Calculated properties

crystal & symmetry & theory & shear modulus μ [GPa] & elastic modulus [GPa] & Poisson ratio & ρ$_{calc}$ [g/cc] & bulk modulus −V(∂P/∂V) [GPa] & universal anisotropy & experiment \\
\hline
Pd$_{5}$As & C2/m & r2SCAN meta-GGA & 45.7 & 125 & 0.37 & 11.1 & 165 & 0.56 & Pd5As (monoclinic): density 11.37 g/cm³ (single crystal, calculated from X-ray cell, X-ray diffraction) \\
Ba$_{3}$Al$_{2}$N$_{4}$ & Pnna & r2SCAN meta-GGA & 34.9 & 91.9 & 0.32 & 5.44 & 83.0 & 0.98 & density 5.457 g/cm³ (orthorhombic, single crystal, calculated from lattice parameters) \\
VOF$_{3}$ & Cm & r²SCAN+rVV10 & 21.9 & 49.7 & 0.14 & 3.40 & 21.4 & 0.55 & VOF3 (phase not stated): density 2.459 g/cm³ (293 K, pycnometry) \\
Fe$_{4}$OF$_{6}$ & P4$_{2}$/nmc & r²SCAN+U & 37.9 & 103 & 0.36 & 4.72 & 126 & 0.50 & - \\
Sr$_{5}$Mg$_{2}$Zn & Pbam & r2SCAN meta-GGA & 11.3 & 28.0 & 0.24 & 2.89 & 17.5 & 0.37 & - \\
Sr$_{6}$Bi$_{2}$PN & P2$_{1}$/c & r²SCAN+rVV10 & 23.8 & 59.8 & 0.25 & 5.07 & 40.4 & 0.17 & - \\
Na$_{3}$Ca$_{2}$OsO$_{6}$ & C2/m & r2SCAN meta-GGA & 51.6 & 128 & 0.25 & 4.78 & 82.2 & 0.57 & - \\
CaCrNiP$_{2}$ & I$\bar{4}$m2 & r2SCAN meta-GGA & 37.0 & 95.5 & 0.29 & 4.32 & 69.1 & 2.1 & - \\